Simulation summary

According to r2SCAN, on the structure from r2SCAN, HfRaO₃ in Pm-3m, No. 221 has an electronic permittivity in r2SCAN of 4.40. At the GGA-PBE level, SnNiCo₃Mn₃ in Pmm2, No. 25 shows a net magnetic moment of 1.7 μB per atom. At the r²SCAN level, CaLiSb in F-43m, No. 216 shows a formation energy of -0.9 eV per atom. At the r²SCAN level, RhMn₄ in I4/m, No. 87 shows a calculated band gap of 0.0 eV. According to r2SCAN+U, β-FeKSiO₄ has a formation energy of -2.4 eV per atom. At the GGA-PBE level, Cs₂SiSe₃ in C2/m, No. 12 shows a density of 3.71 g/cm³, an energy above competing phases of -29 meV/atom and a cohesive energy of 3.33 eV/atom. At the PBEsol+DMFT at 600 K, paramagnetic level, RhNiBa₂O₆ in Fm-3m, No. 225 (double counting: following, kelvin: 600) shows a gap of the paramagnet by DMFT of 0.6 eV, a paramagnet's largest lasting local moment along one axis by DMFT of 2.2 μB and a largest instantaneous local moment along one axis by DMFT of 2.56 μB. At the r2SCAN+rVV10 level, LiBF4 in I-42m shows a net magnetic moment of 0.0 μB per atom.